Simulation summary

Task: estimate the AM05 result for a neutral Al vacancy (8-fold site) in RuNi4Al5 (space group P4/m) (30-atom cell).
Answer: density of states within about 0.4 eV of the Fermi level 0.468 states/eV per atom

Task: estimate the LDA result for Ru substituting for Pd in PdIn (space group Pm-3m) (1 in 16).
Answer: density of states within about 0.4 eV of the Fermi level 0.364 states/eV per atom

Task: estimate the HSE06 result for niobium-site antimony (7-fold site) in Nb5Te4 (space group No. 87) (1-in-15 replacement).
Answer: density of states within about 0.4 eV of the Fermi level 0.357 states/eV per atom

Task: estimate the r²SCAN result for a neutral barium monovacancy (site 1 of 2) in 4H-BaCrO3 (space group No. 194) (simulation box of 40 atoms) (remark: not the ground state).
Answer: density of states within about 0.4 eV of the Fermi level 0.402 states/eV per atom, spin polarisation near the Fermi level 100 %, net spin moment of the cell 14 μB and largest spin moment on one atom 1.999 μB

Q: What does r²SCAN give for Cr4AuGeC2 (space group No. 187) (remark: doubtful: a missing or small moment may come from starting with too little spin, or none)?
A: The density of states within about 0.4 eV of the Fermi level is 0.934 states/eV per atom.

Task: estimate the PBEsol result for TiHf5NbC7 (space group No. 8).
Answer: density of states within about 0.4 eV of the Fermi level 0.205 states/eV per atom

Q: What does HISS give for a neutral oxygen monovacancy in MgYSc2O (space group No. 123) (simulation box of 30 atoms)?
A: The density of states within about 0.4 eV of the Fermi level is 0.592 states/eV per atom.

Task: estimate the SG4 result for MgPt6Pd (space group No. 225).
Answer: density of states within about 0.4 eV of the Fermi level 1.003 states/eV per atom

Task: estimate the BEEF-vdW result for Ti substituting for Mn in MnFeCo2Ni4 (space group C2/m) (1 in 4).
Answer: density of states within about 0.4 eV of the Fermi level 0.982 states/eV per atom, spin polarisation near the Fermi level -28.19 %, net spin moment of the cell 39.15 μB and largest spin moment on one atom 3.039 μB

Task: estimate the PBEsol result for Ni substituting for Au in purple plague (AuAl2) (space group Fm-3m) (1 in 8).
Answer: density of states within about 0.4 eV of the Fermi level 0.311 states/eV per atom

Q: What does MGGAC give for Zr3RhGa5 (space group No. 157)?
A: The density of states within about 0.4 eV of the Fermi level is 0.377 states/eV per atom.

Task: estimate the PBEsol result for Mg6VZnO8 (space group No. 123).
Answer: density of states within about 0.4 eV of the Fermi level 0.097 states/eV per atom, spin polarisation near the Fermi level 89.39 % and largest spin moment on one atom 2.265 μB

Q: What does HSE06 give for the neutral sulfur self-interstitial in Sc8C3NS3 (space group No. 166) (simulation box of 30 atoms)?
A: The density of states within about 0.4 eV of the Fermi level is 0.164 states/eV per atom.

Task: estimate the PBEsol result for YbNi4Cd (space group No. 216) (remark: doubtful).
Answer: density of states within about 0.4 eV of the Fermi level 2.846 states/eV per atom

Task: estimate the HSE06 result for a neutral Al-on-Ag antisite (site 1 of 3) in LaAg6Al6 (space group C2/m) (26-atom cell).
Answer: density of states within about 0.4 eV of the Fermi level 0.273 states/eV per atom

Q: What does r²SCAN give for a neutral scandium monovacancy (site 2 of 3) in Sc5ZrSb6 (space group No. 12) (simulation box of 48 atoms)?
A: The density of states within about 0.4 eV of the Fermi level is 0.223 states/eV per atom.

Q: What does r²SCAN give for niobium-site platinum in WC-type niobium(III) nitride (1-in-18 replacement)?
A: The density of states within about 0.4 eV of the Fermi level is 0.129 states/eV per atom.

Task: estimate the WC result for Cu4Zn3 (space group No. 139).
Answer: density of states within about 0.4 eV of the Fermi level 0.265 states/eV per atom

Task: estimate the PBEsol result for UPdIn (space group No. 157).
Answer: density of states within about 0.4 eV of the Fermi level 2.239 states/eV per atom, spin polarisation near the Fermi level 72.67 % and largest spin moment on one atom 2.024 μB
Measurements on UPdIn (ZrNiAl type, P-62m) find an ordered moment of 1.5 μB (single crystal, for U, square-up +-++- structure below 8.5 K, neutron diffraction).

Task: estimate the r²SCAN result for selenium-site tellurium (site 3 of 3) in Sb4Se3 (space group No. 166) (Te doping level: 5.56%).
Answer: density of states within about 0.4 eV of the Fermi level 0.112 states/eV per atom

Task: estimate the HSE06 result for a neutral Pd-on-Ag antisite in CaPd2Ag4 (space group I4/mmm) (28-atom cell).
Answer: density of states within about 0.4 eV of the Fermi level 0.258 states/eV per atom

Task: estimate the r²SCAN result for Zr6RuBi2 (space group No. 157).
Answer: density of states within about 0.4 eV of the Fermi level 0.855 states/eV per atom

Q: What does r2SCAN+SOC give for Sr2AuGa4Ge3 (space group No. 115)?
A: The density of states within about 0.4 eV of the Fermi level is 0.287 states/eV per atom.

Q: What does PBEsol give for NbRu2Al (space group Fm-3m)?
A: The density of states within about 0.4 eV of the Fermi level is 0.118 states/eV per atom.

Task: estimate the TM result for a neutral H interstitial in Ca3Mg7In4 (space group P-1) (28-atom cell).
Answer: density of states within about 0.4 eV of the Fermi level 0.449 states/eV per atom

Task: estimate the PBEsol result for a neutral aluminum monovacancy (4-fold site) in RhZn2Al6 (space group No. 157) (simulation box of 27 atoms).
Answer: density of states within about 0.4 eV of the Fermi level 0.398 states/eV per atom

Task: estimate the HSE06 result for a neutral vanadium-on-platinum antisite (site 1 of 2) in VWPt6 (space group No. 187) (simulation box of 24 atoms).
Answer: density of states within about 0.4 eV of the Fermi level 0.472 states/eV per atom

Task: estimate the r²SCAN result for Al4Hf2ZrC6 (space group No. 160).
Answer: density of states within about 0.4 eV of the Fermi level 0.119 states/eV per atom

Task: estimate the r2SCAN+D3(BJ) result for a neutral selenium monovacancy in ZrNbSe2Te2 (space group No. 10) (simulation box of 24 atoms).
Answer: density of states within about 0.4 eV of the Fermi level 0.447 states/eV per atom

Task: estimate the HSE06 result for germanium-site silicon in ScZn2Ge (space group No. 123) (1-in-8 replacement).
Answer: density of states within about 0.4 eV of the Fermi level 0.250 states/eV per atom

Task: estimate the HSE12s result for antimony-site germanium in Al2AsSb (space group No. 12) (1-in-18 replacement).
Answer: density of states within about 0.4 eV of the Fermi level 0.314 states/eV per atom

Task: estimate the r²SCAN result for a neutral aluminum monovacancy in V2AlN (space group No. 194) (simulation box of 32 atoms).
Answer: density of states within about 0.4 eV of the Fermi level 0.662 states/eV per atom